Computed values

1. reaction of the HF₂⁻ anion with SiH₂(OH)–Ge(SiH₃)₃ (model compound for SiGe) that cleaves the Si–Ge linkage in water, 3 additional explicit water molecules, 1 M etchant, associative mechanism: LC-ωPBE-D3(BJ)/SMD//B3LYP-D4 (remark: this method missed its lab check; no saddle was found, so a constrained structure stands in for it) Gibbs free energy change at 25 °C from the separated reactants to transition state 1 (Si-F bond-forming step) 62.9 kJ/mol
2. aqueous cleavage of the Si-Si bond of SiF-Si at a corner of a ten-atom cage cut from silicon and capped with H, as on a (111) face (a cluster model of silicon) by F⁻, 3 additional explicit water molecules, 1 M etchant, associative mechanism: r2SCAN-D4/SMD//B3LYP-D4 (remark: this method missed its lab check; in ωB97M-V/SMD it lies below a neighboring minimum, so is no barrier from that side) Gibbs free energy change at 25 °C from the separated reactants to transition state 1 (Si-F bond-forming step) 31.5 kJ/mol